the Bethe-Salpeter equation for an X-ray absorption spectrum (on r2SCAN's bands) predicts that BeAl<sub>2</sub>S<sub>4</sub> (I-42m, #121) has a σ<sub>abs</sub> at the first Be K-edge XAS peak (BSE) of 8.90 Mb.
the Bethe-Salpeter equation for an X-ray absorption spectrum (on r2SCAN's bands) gives Be<sub>2</sub>SeS (P-4m2, #115) a σ<sub>abs</sub> at the first Be K-edge XAS peak (BSE) of 12.5 Mb.